interstitial Ir in amorphous TiO2, average of the lowest-energy sites of the cells by DD-PBE0 on r²SCAN geometries (remark: not checked against measurements; a learned potential made the glass) => transition level above valence band (+3/+1) 2.87 eV
tetragonal PbTiO3, substitutional Re on the Ti site by r²SCAN with HSE06 band edges (remark: spin-orbit coupling matters here, and is left out; less sure for a partly filled d or f shell; the host's gap is unsure) => transition level above valence band (+3/+2) 1.22 eV, transition level below conduction band (+3/+2) 1.83 eV, transition level above valence band (+2/+1) 1.58 eV, transition level below conduction band (+2/+1) 1.47 eV, transition level above valence band (+1/0) 1.82 eV, transition level below conduction band (+1/0) 1.23 eV
interstitial O in amorphous In-Ga oxide (In:Ga = 2:1), at a site where it rests at charge 0 as a peroxide ion, with O bonded to In at 2.18 Å, In at 2.23 Å, In at 2.26 Å, and O bonded to In at 2.17 Å, In at 2.43 Å, In at 2.56 Å by HSE06 (remark: a learned potential made the glass; not checked against measurements, and a related check on crystals missed; one site in one model) => transition level above valence band (0/-2) 1.56 eV
baddeleyite-type HfO2, Nb–vacancy complex (Nb(Hf)–Vac(O)), ground-state structure at each charge state q by HSE06 (remark: not checked against measurements) => transition level above valence band (+1/0) 3.88 eV, pressure coefficient of the transition level's height above the valence band (+1/0) 7 meV/GPa, pressure coefficient of the transition level's depth below the conduction band (+1/0) -6 meV/GPa
WO3 (P21/c, no. 14), Pd in an interstitial position by r²SCAN with HSE06 band edges (remark: a lower state may be missing; less sure for a partly filled d or f shell; the host's gap is unsure) => transition level above valence band (+2/+1) 2.31 eV, transition level below conduction band (+2/+1) 0.79 eV
rutile SnO2 (P42/mnm), C on O's site, net spin 0 μB at charge +4 and 1 μB at charge +3, in a metastable form at charge +3 by HSE06 (remark: it has rearranged away from the named sites; one charge is never the lowest (negative U); the same atoms are lower as another defect; an unsure charge correction) => transition level above valence band (+4/+3) 2.33 eV, transition level below conduction band (+4/+3) 0.53 eV
HfZrO4 (P-1), Br on O's site, an ordered alloy, on the 2i site with 1 Hf + 2 Zr + 1 O neighbours at a mean 2.20 Å by r²SCAN with HSE06 band edges (remark: the host's gap may be too narrow; this method missed its lab check) => transition level above valence band (+3/+1) 0.95 eV, transition level below conduction band (+3/+1) 4.43 eV
wurtzite GaN (P63mc), B on Ga's site next to Be on Ga's site, in its lowest form at each charge by r2SCAN (remark: the pair may not be bound; not checked against measurements) => transition level above valence band (0/-1) 0.40 eV, pressure coefficient of the transition level's height above the valence band (0/-1) -24 meV/GPa, pressure coefficient of the transition level's depth below the conduction band (0/-1) 59 meV/GPa
wurtzite AlN, C–vacancy complex (C(N)–Vac(Al)), total spin moment of 1 μB in the +3 charge state and 0 μB in the +2 charge state by r2SCAN (remark: it has rearranged away from the named sites; the same atoms are lower as another defect; an unsure charge correction; this method missed its lab check) => transition level above valence band (+3/+2) 0.44 eV, transition level below conduction band (+3/+2) 4.46 eV
rhombohedral LaAlO3 (R-3c), Co on Al's site, net spin 3 μB at charge -1 and 2 μB at charge -2 by HSE06 => transition level above valence band (-1/-2) 5.18 eV, transition level below conduction band (-1/-2) 0.29 eV
Cr on W's site in free-standing monolayer 2H-WTe2 by rev-vdW-DF2 (remark: its spin or shape changed in this method; such values missed their lab check) => transition level above valence band (0/-1) 1.07 eV, transition level below conduction band (0/-1) 0.03 eV, transition level relative to the vacuum level (0/-1) -3.83 eV, transition level above valence band (-1/-2) 1.81 eV, transition level below conduction band (-1/-2) -0.71 eV, transition level relative to the vacuum level (-1/-2) -3.09 eV
rutile GeO2 (P42/mnm, no. 136), substitutional Cd on the Ge site, total spin moment of 2 μB in the 0 charge state and 1 μB in the -1 charge state by HISS (remark: this method missed its lab check) => transition level above valence band (0/-1) 1.07 eV, transition level below conduction band (0/-1) 3.97 eV
diamond cubic Si, Pt–Sb complex (Pt(Si)–Sb(Si)), total spin moment of 1 μB in the 0 charge state and 0 μB in the -1 charge state by DD-r²SCAN (remark: the spin is unsure) => transition level above valence band (0/-1) 0.93 eV, transition level below conduction band (0/-1) 0.22 eV
Hf adsorbed on free-standing monolayer 1T-SnS2 by r²SCAN+rVV10 + SOC (remark: depends on the cell's size; at one charge the adatom has sunk in, nearly as a split interstitial; the same atoms are lower as another defect; such values missed their lab check) => transition level above valence band (0/-1) 2.23 eV, transition level below conduction band (0/-1) -0.27 eV, transition level relative to the vacuum level (0/-1) -4.88 eV
alpha-Ge, C–vacancy complex (C(Ge)–Vac(Ge)), ground-state structure at each charge state q by HSE06 (remark: the spin is unsure) => transition level above valence band (0/-1) 0.17 eV, pressure coefficient of the transition level's height above the valence band (0/-1) 1 meV/GPa, pressure coefficient of the transition level's depth below the conduction band (0/-1) 49 meV/GPa
interstitial Ta in amorphous Si2N2O, average of the lowest-energy sites of the cells by PBEsol on r²SCAN geometries (remark: not checked against measurements; a learned potential made the glass; the guest binds to a flaw of the glass in some cells; this method may prefer other sites) => transition level above valence band (+3/+2) 0.08 eV, transition level above valence band (+2/+1) 0.52 eV, transition level above valence band (+1/0) 1.67 eV
CdI2-type HfS2, Mn in an interstitial position by HSE06 (remark: a lower state may be missing; a less sure level; may be too deep; less sure for a partly filled d or f shell; this method missed its lab check) => transition level above valence band (+2/+1) 1.69 eV, transition level below conduction band (+2/+1) 0.18 eV
anatase TiO2 (I41/amd, no. 141), Ti vacancy defect, M_tot = 1 μ_B at q = -1, M_tot = 0 μ_B at q = -2, metastable state at q = -1 by HISS (remark: one charge is never the lowest (negative U); this method missed its lab check) => transition level above valence band (-1/-2) 2.43 eV, transition level below conduction band (-1/-2) 2.03 eV
cubic Y2O3 (Ia-3, no. 206), Ni in an interstitial position by DD-RSH-CAM (remark: a lower state may be missing; less sure for a partly filled d or f shell; a charge may not be stable; the carriers may be the host's own; the host's gap may be too wide; this method missed its lab check) => transition level above valence band (+4/+3) 0.64 eV, transition level below conduction band (+4/+3) 6.44 eV, transition level above valence band (+3/+2) 0.80 eV, transition level below conduction band (+3/+2) 6.28 eV, transition level above valence band (0/-1) 6.06 eV, transition level below conduction band (0/-1) 1.03 eV
InGaZnO4 (P2/m, no. 10), Al–vacancy complex (Al(Zn)–Vac(Ga)), no cation disorder, net spin moment per supercell 1 μB in charge state +1 and 0 μB in charge state 0 by HSE06 (remark: one charge is never the lowest (negative U)) => transition level above valence band (+1/0) 1.64 eV, transition level below conduction band (+1/0) 1.38 eV
Al4Sb3As (P-43m), H on As's site, an ordered alloy by HSE06 (remark: spin-orbit coupling matters here, and is left out) => transition level above valence band (+2/0) 0.57 eV, transition level below conduction band (+2/0) 0.86 eV, transition level above valence band (0/-2) 1.09 eV, transition level below conduction band (0/-2) 0.33 eV
4H-SiC (P63mc), interstitial C next to interstitial O, net spin 0 μB at charge 0 and 1 μB at charge -1, in a metastable form at charge 0 by DD-r²SCAN => transition level above valence band (0/-1) 1.93 eV, transition level below conduction band (0/-1) 1.57 eV
sphalerite-type CdTe, substitutional Cu on the Cd site, total spin moment of 1 μB in the 0 charge state and 0 μB in the -1 charge state by HSE06 => transition level above valence band (0/-1) 0.22 eV, transition level below conduction band (0/-1) 1.29 eV [experimental value: CdTe (F-43m): defect level above the valence band = 0.15 eV (for Cu, acceptor, photoluminescence)]
beta-Si3N4, substitutional C on the Si site, total spin moment of 1 μB in the -3 charge state and 0 μB in the -4 charge state by DD-r²SCAN (remark: one charge is never the lowest (negative U); it has rearranged away from the named sites; the same atoms are lower as another defect; an unsure charge correction) => transition level above valence band (-3/-4) 6.01 eV, transition level below conduction band (-3/-4) 0.94 eV